DFT results

With DFT (PBEsol), we obtain for tetragonal Ti-Ir-Al compound Ti$_2$Ir$_3$Al (No. 123) a mass per unit volume of 13.63 g/cm3, a mean nearest-neighbour (NN) spacing of 2.641 Å, a cell length a of 2.903 Å, a lattice parameter c of 10.11 Å and a mean distance between the iridium site and the 8 closest atoms of 2.656 Å. With DFT (r2SCAN), we obtain for trigonal Y-Pt-Pd-Al compound Y$_2$Pt$_3$PdAl$_2$ (No. 156) a mass per unit volume of 10.28 g/cm3, a mean nearest-neighbour (NN) spacing of 2.681 Å, a cell length a of 4.318 Å, a lattice parameter c of 9.242 Å and a mean distance between the aluminum site and the 6 closest atoms of 2.603 Å. With DFT (r2SCAN), we obtain for cubic Li-Y-Au-In compound LiYAuIn (No. 216) a mass per unit volume of 8.526 g/cm3, a mean nearest-neighbour (NN) spacing of 2.954 Å, a cell length a of 6.822 Å and a mean distance between the indium site and the 8 closest atoms of 2.954 Å. Calculations on orthorhombic Zr-Ru-In compound ZrRu$_2$In (No. 65) with DFT (r2SCAN) yield a mass per unit volume of 10.05 g/cm3, a mean nearest-neighbour (NN) spacing of 2.794 Å and a mean interatomic distance between zirconium and its 8 nearest neighbouring atoms of 2.792 Å. With DFT (PBEsol), we obtain for monoclinic In-Al compound InAl$_2$ (No. 12) a mass per unit volume of 4.810 g/cm3, a mean nearest-neighbour (NN) spacing of 2.874 Å, a cell length a of 4.284 Å, a b-axis length of 4.258 Å, a lattice parameter c of 6.643 Å and a lattice parameter β (conventional cell) of 105.9 °. With DFT (r2SCAN), we obtain for CaAuGaAl2 (I4mm) a mass per unit volume of 6.073 g/cm3, a mean nearest-neighbour (NN) spacing of 2.694 Å, a cell length a of 4.163 Å, a lattice parameter c of 11.38 Å and a mean distance between the gold site and the 5 closest atoms of 2.578 Å. With DFT (r2SCAN), we obtain for Ru3CuAl2 (P4/mmm) a mass per unit volume of 8.914 g/cm3, a mean nearest-neighbour (NN) spacing of 2.566 Å, a cell length a of 2.962 Å, a lattice parameter c of 8.936 Å and a mean first-shell distance at the Ru site of 2.650 Å. With DFT (r2SCAN), we obtain for tetragonal lanthanum manganese cobalt germanide (LaMnCoGe$_2$) (No. 119) (remark: doubtful) a mass per unit volume of 7.154 g/cm3, a mean nearest-neighbour (NN) spacing of 2.624 Å, a mean interatomic distance between manganese and its 4 nearest neighbouring atoms of 2.469 Å and a mean interatomic distance between cobalt and its 4 nearest neighbouring atoms of 2.469 Å. With DFT (r2SCAN), we obtain for ScTiB4 (Immm) a mass per unit volume of 4.075 g/cm3, a mean nearest-neighbour (NN) spacing of 1.999 Å, a cell length a of 3.078 Å, a b-axis length of 5.337 Å, a lattice parameter c of 6.751 Å and a mean distance between the titanium site and the 12 closest atoms of 2.450 Å. With DFT (r2SCAN), we obtain for tetragonal Cl4 Fr2 I2 Mn1 (No. 139) a mass per unit volume of 4.790 g/cm3, a mean nearest-neighbour (NN) spacing of 2.723 Å, a cell length a of 8.128 Å, a lattice parameter c of 9.408 Å, a ⟨d$_{NN}$⟩ for Cl of 2.279 Å and a ⟨d$_{NN}$⟩ for I of 2.795 Å. With hybrid DFT (HSE06), we obtain for monoclinic calcium zinc oxide (CaZn$_4$O$_5$) (No. 12) a mass per unit volume of 6.018 g/cm3, a mean nearest-neighbour (NN) spacing of 2.099 Å, a cell length a of 10.22 Å, a b-axis length of 3.098 Å, a lattice parameter c of 7.604 Å and a lattice parameter β (conventional cell) of 119.0 °. Calculations on trigonal tantalum niobium titanium carbide (Ta$_2$NbTi$_3$C$_3$) (No. 156) with DFT (r2SCAN) yield a mass per unit volume of 8.696 g/cm3, a mean nearest-neighbour (NN) spacing of 2.152 Å, a cell length a of 3.078 Å, a lattice parameter c of 14.76 Å and a mean distance between the titanium site and the 3 closest atoms of 2.137 Å.